We ran LDA on a 2D sheet of WSTe (space group Pmma, No. 51) (3-layer stack) and found that its CBM depth below vacuum is 4.09 eV. When the point defect Sn_Al⁰ in SnAl2Ag9 (space group P4/mmm, No. 123) (periodic cell with 24 atoms) is calculated with PBEsol, the density of states within about 0.4 eV of the Fermi energy is 0.280 states/eV per atom. We ran r²SCAN on the point defect Pb_Si in D88 Zr5Si3 (dopant: Pb, 16.7%) and found that its density of states within about 0.4 eV of the Fermi energy is 0.511 states/eV per atom. We ran HSE06 on the (001) surface of Ti2VSi6 (space group C222) (12.9 Å film) and found that its density of states within about 0.2 eV of the Fermi energy is 0.415 states/eV per atom.